First-principles data

[LDA] Sn5Ge3O8 in No. 107: computed energy gap = 0.60 eV
[HSE06] NbTiMoO6 in No. 156: computed energy gap = 0.00 eV
[HSE06] Hg8S3Se4Te in No. 123: computed energy gap = 0.00 eV
[HSE06] MnGa2Al6 in No. 189: computed energy gap = 0.00 eV
[PBEsol+DMFT] MgTi2O4 in Fd-3m: computed energy gap = 0.00 eV
[HSE06] Zn2SnSiBi4 in No. 82: computed energy gap = 0.00 eV
[LDA] LiZrIrSn in No. 216: computed energy gap = 1.49 eV
[GW (G₀W₀@HSE06)] SrCF in No. 12, -1.5% biaxial strain in the (001) plane: computed energy gap = 6.72 eV
[DD-r²SCANH] CH3GeNO in No. 62, at 2 GPa: computed energy gap = 8.43 eV
[HSEsol] C12H12S4 in No. 12, at 4.5 GPa: computed energy gap = 2.63 eV
[WC] MnB4 in Immm, +4.5% shear strain between [001] and [100]: computed energy gap = 0.00 eV
[PBEsol] Co4Pt5Cu in No. 123, +3% biaxial strain in the (001) plane: computed energy gap = 0.00 eV